DFT results

r2SCAN meta-GGA gives Nb at the coincidence interface of Cu(111) with N-terminated TiN(111) (one solute atom per 0.66 nm², matched at 4:3 surface cells, rotated by 30°, TiN strained by -2.4% and -2.4%) (remark: not checked against measurements; an idealized interface, with no sites tried inside the TiN; may depend strongly on the coverage; the two sides sheared, so it depends on the coverage) a free-surface segregation energy from a substitutional site in bulk Cu (negative if bound) (solute on the TiN fracture surface) of -3.62 eV.
r2SCAN meta-GGA predicts that magnesium at the coincidence-lattice interface between Cu(111) and the C-terminated (-1-1-1) face of cubic 3C-SiC (area per solute 0.72 nm², supercell with 13:9 surface cells, rotation angle 13.9°, in-plane strains in SiC of -1.4% and -1.4%) (remark: not checked against measurements; an idealized interface, with no sites tried inside the SiC) has a free-surface segregation energy from a substitutional site in bulk Cu (negative if bound) (solute on the Cu fracture surface) of -0.59 eV.
r2SCAN meta-GGA gives In at the Σ13 (431)[-111] symmetric tilt grain boundary in fcc Cu (A = 0.98 nm² per solute) (remark: not checked against measurements) a free-surface segregation energy from a substitutional site in bulk Cu (negative if bound) (solute left where the cleavage finds it) of -1.23 eV.
r2SCAN meta-GGA gives F at the coincidence interface of Cu(111) with N-terminated WC-type TaN(0001) (one solute atom per 0.66 nm², matched at 4:3 surface cells, rotated by 30°, TaN strained by -0.6% and -0.6%) (remark: not checked against measurements; an idealized interface, with no sites tried inside the TaN; the fracture surfaces are metastable; the host has moments that may be an artifact) a free-surface segregation energy from a substitutional site in bulk Cu (negative if bound) (solute on the Cu fracture surface) of -2.43 eV.
r2SCAN meta-GGA predicts that yttrium at the coincidence interface joining the (111) face of copper to the tantalum-terminated (0001) face of trigonal Ta2N (area per solute 0.72 nm², supercell with 13:9 surface cells, rotation angle 13.9°, in-plane strains in Ta2N of -1.2% and -1.2%) (remark: not checked against measurements; an idealized interface, with no sites tried inside the Ta2N; the conductor would break within itself first) has a free-surface segregation energy from a substitutional site in bulk Cu (negative if bound) (solute on the Ta2N fracture surface) of -1.69 eV.
r2SCAN meta-GGA predicts that Rh at the Cu(111)/β-Si3N4(0001) coincidence interface (area per solute 0.50 nm², supercell with 9:1 surface cells, rotation angle 0°, in-plane strains in Si3N4 of -0.3% and -0.3%) (remark: not checked against measurements; an idealized interface, with no sites tried inside the Si3N4; the conductor would break within itself first; the fracture surfaces are metastable; includes a transfer of charge that parted faces wouldn't have) has a free-surface segregation energy from a substitutional site in bulk Cu (negative if bound) (solute on the Si3N4 fracture surface) of 0.71 eV.
r2SCAN+rVV10 gives In at the coherent interface of Cu(111) with two sheets of h-BN (one solute atom per 0.66 nm², matched at 1:1 surface cells, rotated by 0°, BN strained by 0.7% and 0.7%) (remark: not checked against measurements; an idealized interface, with no sites tried inside the BN; includes a transfer of charge that parted faces wouldn't have) a free-surface segregation energy from a substitutional site in bulk Cu (negative if bound) (solute on the BN fracture surface) of 1.86 eV.